Task: estimate the DFT (PBEsol) result for AlInO3 in R3m ((0001) in-plane biaxial strain of -1.2%).
Answer: average electron effective mass 0.27 m₀

Q: What does rSCAN give for ScGaN2 in R3m?
A: The average electron effective mass is 0.23 m₀.

Task: estimate the mBJ result for w-boron nitride in P63mc.
Answer: average electron effective mass 0.44 m₀

Q: What does mBJ give for ZrSiC2 in R3m (+1.5% uniaxial strain along [0001])?
A: The average electron effective mass is 0.54 m₀.

Task: estimate the DFT (PBEsol) result for YCsTe2 in R-3m.
Answer: average electron effective mass 0.42 m₀

Task: estimate the DFT-LDA result for ordered NaI0.25Br0.75 in Pm-3m.
Answer: average electron effective mass 0.28 m₀

Q: What does DFT-LDA give for monoclinic zirconia?
A: The average electron effective mass is 1.39 m₀.

Task: estimate the revTPSS result for In4P3Sb in I-42m.
Answer: average electron effective mass 0.03 m₀

Q: What does vdW-DF-cx give for Li4H3I in Pm-3m?
A: The average electron effective mass is 0.57 m₀.

Task: estimate the GLLB-SC result for ZrHfSi2O8 in I-4m2.
Answer: average electron effective mass 2.32 m₀

Task: estimate the vdW-DF-cx result for NiHfSi in F-43m.
Answer: average electron effective mass 0.64 m₀

Q: What does rSCAN give for ZnCaC2O6 in R-3?
A: The average electron effective mass is 1.05 m₀.

Q: What does DFT (PBEsol) give for zinc-blende beryllium sulfide in F-43m?
A: The average electron effective mass is 0.36 m₀.

Task: estimate the DFT-LDA result for ZnBeSeTe in P3m1.
Answer: average electron effective mass 0.15 m₀

Q: What does DFT (PBEsol) give for O3-NaRhO2 in R-3m (-4.5% biaxial strain in the (0001) plane)?
A: The average electron effective mass is 0.72 m₀.

Task: estimate the DFT (PBEsol) result for NaN3 in R-3m (at 5 GPa).
Answer: average electron effective mass 1.36 m₀

Task: estimate the DFT (PBEsol) result for zinc-blende beryllium telluride (-2% uniaxial deformation along [111]).
Answer: average electron effective mass 0.33 m₀

Q: What does GLLB-SC give for TiSi2C3 in I-4m2 (remark: doubtful)?
A: The average electron effective mass is 1.90 m₀.

Task: estimate the r2SCAN meta-GGA result for Li2SiN2 in I4/mmm (on the lattice of Li2CN2).
Answer: average electron effective mass 0.33 m₀

Task: estimate the PBEsol+D3 result for K3AuO in Pm-3m.
Answer: average electron effective mass 0.31 m₀

Task: estimate the DFT (PBE) result for Al2InN3 in I-4m2.
Answer: average electron effective mass 0.21 m₀

Task: estimate the r2SCAN meta-GGA result for elpasolite cesium sodium yttrium fluoride.
Answer: average electron effective mass 0.46 m₀

Q: What does AM05 give for B3 beryllium selenide?
A: The average electron effective mass is 0.34 m₀.

Q: What does DFT-LDA give for brucite-type H2CdO2 ((0001) in-plane biaxial strain of -1.6%)?
A: The average electron effective mass is 0.31 m₀.